compound	space group	functional	result
HgSn8	Pmm2, no. 25	r2SCAN+rVV10	calculated energy band gap 0.19 eV
MnRhSn	P63/mmc, no. 194	r2SCAN, with independent particles	optical constant k of the film at 193 nm 1.89; 193 nm refractive index (RI) of the film 1.93; thickness needed to block 193 nm light to OD 3 56 nm
(11-20) RbAg2Au3 surface	P6/mmm, no. 191	r2SCAN	electron work function 3.81 eV
Ti5Be2B8	P2/m, no. 10	r2SCAN	formation energy -0.92 eV per atom
CoBe2Ge	Fm-3m	r2SCAN	calculated density 6.30 g/cm^3; decomposition energy (negative if stable) 404 meV atom⁻¹; DOS(E_F) 0.34 per eV per atom
NiPtPb2	P-3m1, no. 164	r2SCAN	compression modulus 105 GPa
CsHfO2F	P4/mmm	r2SCAN+rVV10	shear modulus G 90 GPa; tensile modulus 222 GPa
CdGa2GeAs4	P2221, no. 17	r2SCAN+rVV10	κ_lat along the a axis at room temperature from the phonon Boltzmann equation in r2SCAN 8.89 W m-1 K-1; κ_ph(300 K) parallel to b from the Peierls–Boltzmann equation at the r²SCAN level 8.50 W m-1 K-1; r2SCAN BTE lattice thermal conductivity along c at room temperature 10.01 W m-1 K-1; cutoff MFP giving half of the total lattice thermal conductivity at room temperature by the BTE with the r2SCAN meta-GGA 135.6 nm; Tr(κ_L)/3 of the isotopically pure material at room temperature (BTE, r2SCAN functional) 9.27 W m-1 K-1; four-phonon contribution to the total scattering rate of heat-carrying phonons at room temperature (BTE, r2SCAN) 12.9 %